Computed values

1. manganese titanium oxide MnTi3O8 (C2/m): HSE06 hybrid DFT (remark: the magnetic order is undecided) net magnetic moment μ 0.25 μB/atom
2. Hf2In intermetallic (P63/mmc): r2SCAN meta-GGA net magnetic moment μ 0.00 μB/atom
3. Ca7Y5Os4O24 (P1): r2SCANh net magnetic moment μ 0.03 μB/atom
4. Al2Hf3N6 (R-3m): r2SCAN+rVV10 net magnetic moment μ 0.00 μB/atom
5. calcium palladium oxide CaPd3O7 (R-3): r2SCAN+rVV10 net magnetic moment μ 0.00 μB/atom
6. thallium indium tin oxide Tl3InSn3O12 (P-1): r2SCAN meta-GGA net magnetic moment μ 0.00 μB/atom
7. K2Ni(CN)2 (P42/mnm): r2SCAN+rVV10 net magnetic moment μ 0.00 μB/atom
8. titanium vanadium iridium oxide Ti3VIr2O (Fd-3m): DFT (PBEsol) net magnetic moment μ 0.00 μB/atom